First-principles data

[r²SCAN+rVV10] amorphous Si38Ge30Se32 (remark: a learned potential made the glass): mass per unit volume = 3.974 g/cc, Young's modulus E = 60.5 GPa, mean coordination number = 3.35, average bond length = 2.392 angstrom, formation energy relative to the pure elements = -0.0432 eV atom⁻¹
[r²SCAN+rVV10] Ga₀.₈₅Zr₀.₁₅O₁.₅₇₅ glass (remark: a learned potential made the glass): mass per unit volume = 5.175 g/cc, Young's modulus E = 111 GPa, average cation coordination number = 4.81, average bond length = 1.937 angstrom, formation energy relative to the pure elements = -2.27 eV atom⁻¹
[r²SCAN+rVV10] melt-quenched amorphous Ge–Te–Se (17 at.% Ge, 35 at.% Te and 48 at.% Se) (remark: a learned potential made the glass): mass per unit volume = 4.799 g/cc, Young's modulus E = 16.6 GPa, mean coordination number = 2.42, average bond length = 2.518 angstrom, formation energy relative to the pure elements = -0.0489 eV atom⁻¹
[r²SCAN+rVV10] Al₀.₅₉Hf₀.₄₁O₁.₇₀₅ glass (remark: a learned potential made the glass): mass per unit volume = 6.307 g/cc, Young's modulus E = 166 GPa, average cation coordination number = 5.42, average bond length = 1.959 angstrom, formation energy relative to the pure elements = -3.44 eV atom⁻¹
[r²SCAN+rVV10] AlZrHfSiOxNy glass (Al:Zr:Hf:Si = 59:26:10:5, O:N = 54:46) (remark: a learned potential made the glass): mass per unit volume = 4.657 g/cc, Young's modulus E = 165 GPa, average cation coordination number = 4.82, average bond length = 1.976 angstrom, formation energy relative to the pure elements = -2.42 eV atom⁻¹
[DFT-r2SCAN] glassy Fe–Co–Zr–Cr (40 at.% Fe, 30 at.% Co, 20 at.% Zr and 10 at.% Cr) (remark: a learned potential made the glass): mass per unit volume = 7.613 g/cc, mean coordination number = 12.5, average bond length = 2.700 angstrom, formation energy relative to the pure elements = 0.0567 eV atom⁻¹
[r²SCAN+rVV10] AlSiCaOxNy glass (Al:Si:Ca = 40:40:20, O:N = 72:28) (remark: a learned potential made the glass): mass per unit volume = 2.873 g/cc, Young's modulus E = 118 GPa, average cation coordination number = 4.50, average bond length = 1.932 angstrom, formation energy relative to the pure elements = -2.60 eV atom⁻¹
[r²SCAN+rVV10] HfLaOxNy glass (Hf:La = 65:35, O:N = 94:6) (remark: a learned potential made the glass): mass per unit volume = 8.119 g/cc, Young's modulus E = 111 GPa, average cation coordination number = 6.40, average bond length = 2.259 angstrom, formation energy relative to the pure elements = -3.62 eV atom⁻¹
[r²SCAN+rVV10] amorphous Hf49Zr29Al22 oxide (remark: a learned potential made the glass): mass per unit volume = 7.200 g/cc, Young's modulus E = 146 GPa, average cation coordination number = 6.11, average bond length = 2.067 angstrom, formation energy relative to the pure elements = -3.60 eV atom⁻¹
[r²SCAN+rVV10] Zn₀.₇Ga₀.₃O₁.₁₅ glass (remark: a learned potential made the glass): mass per unit volume = 5.394 g/cc, Young's modulus E = 93.9 GPa, average cation coordination number = 4.22, average bond length = 1.948 angstrom, formation energy relative to the pure elements = -1.71 eV atom⁻¹
[r²SCAN+rVV10] amorphous Si35Al28B20Mg17 oxide (remark: a learned potential made the glass): mass per unit volume = 2.535 g/cc, Young's modulus E = 81.5 GPa, average cation coordination number = 4.05, average bond length = 1.722 angstrom, formation energy relative to the pure elements = -2.95 eV atom⁻¹
[r²SCAN+rVV10] Hf₀.₅Sc₀.₅O₁.₇₅ glass (remark: a learned potential made the glass): mass per unit volume = 6.921 g/cc, Young's modulus E = 140 GPa, average cation coordination number = 6.10, average bond length = 2.107 angstrom, formation energy relative to the pure elements = -3.78 eV atom⁻¹
[r²SCAN+rVV10] HfSrOxNy glass (Hf:Sr = 62:38, O:N = 60:40) (remark: a learned potential made the glass): mass per unit volume = 7.589 g/cc, Young's modulus E = 106 GPa, average cation coordination number = 5.77, average bond length = 2.317 angstrom, formation energy relative to the pure elements = -2.72 eV atom⁻¹
[DFT-r2SCAN] a-Fe–B–P (67 at.% Fe, 15 at.% B and 18 at.% P) (remark: a learned potential made the glass): mass per unit volume = 6.866 g/cc, mean coordination number = 11.6, average bond length = 2.459 angstrom, formation energy relative to the pure elements = -0.104 eV atom⁻¹
[r²SCAN+rVV10] Sn₀.₆₁Ga₀.₂₇Ge₀.₁₂O₁.₈₆₅ glass (remark: a learned potential made the glass): mass per unit volume = 6.150 g/cc, Young's modulus E = 131 GPa, average cation coordination number = 5.47, average bond length = 2.007 angstrom, formation energy relative to the pure elements = -1.80 eV atom⁻¹
[r²SCAN+rVV10] Hf₀.₈₃Sr₀.₀₉La₀.₀₈O₁.₈₇ glass (remark: a learned potential made the glass): mass per unit volume = 8.585 g/cc, Young's modulus E = 126 GPa, average cation coordination number = 6.37, average bond length = 2.187 angstrom, formation energy relative to the pure elements = -3.72 eV atom⁻¹
[r²SCAN+rVV10] Zn₀.₃₉In₀.₃₇Sn₀.₂₄O₁.₄₃ glass (remark: a learned potential made the glass): mass per unit volume = 6.434 g/cc, Young's modulus E = 111 GPa, average cation coordination number = 5.19, average bond length = 2.086 angstrom, formation energy relative to the pure elements = -1.70 eV atom⁻¹
[r²SCAN+rVV10] Ag₀.₁₃Ge₀.₁₉Sb₀.₃₈Te₀.₃ glass (remark: a learned potential made the glass): mass per unit volume = 6.281 g/cc, Young's modulus E = 34.6 GPa, mean coordination number = 3.64, average bond length = 2.813 angstrom, formation energy relative to the pure elements = 0.0792 eV atom⁻¹
[r²SCAN+rVV10] amorphous Ge31Sb13Se56 (remark: a learned potential made the glass): mass per unit volume = 4.759 g/cc, Young's modulus E = 22.8 GPa, mean coordination number = 2.76, average bond length = 2.492 angstrom, formation energy relative to the pure elements = -0.160 eV atom⁻¹
[r²SCAN+rVV10] Sn₀.₃₇Zn₀.₃₇In₀.₂₆O₁.₅ glass (remark: a learned potential made the glass): mass per unit volume = 6.446 g/cc, Young's modulus E = 117 GPa, average cation coordination number = 5.29, average bond length = 2.071 angstrom, formation energy relative to the pure elements = -1.72 eV atom⁻¹
[r²SCAN+rVV10] Ge₀.₄₈Te₀.₅₂O₂ glass (remark: a learned potential made the glass): mass per unit volume = 4.921 g/cc, Young's modulus E = 50.1 GPa, average cation coordination number = 4.19, average bond length = 1.865 angstrom, formation energy relative to the pure elements = -1.38 eV atom⁻¹
[r²SCAN+rVV10] amorphous Hf50La39Al11 oxynitride with 13% N (remark: a learned potential made the glass): mass per unit volume = 7.616 g/cc, Young's modulus E = 114 GPa, average cation coordination number = 6.10, average bond length = 2.253 angstrom, formation energy relative to the pure elements = -3.41 eV atom⁻¹
[r²SCAN+rVV10] Hf₀.₆₉Al₀.₁₇Y₀.₁₄O₁.₈₄₅ glass (remark: a learned potential made the glass): mass per unit volume = 8.057 g/cc, Young's modulus E = 146 GPa, average cation coordination number = 6.10, average bond length = 2.099 angstrom, formation energy relative to the pure elements = -3.67 eV atom⁻¹
[r²SCAN+rVV10] Ti₀.₅₁Sr₀.₄₂Ta₀.₀₇O₁.₆₁₅ glass (remark: a learned potential made the glass): mass per unit volume = 4.458 g/cc, Young's modulus E = 75.9 GPa, average cation coordination number = 6.12, average bond length = 2.259 angstrom, formation energy relative to the pure elements = -3.36 eV atom⁻¹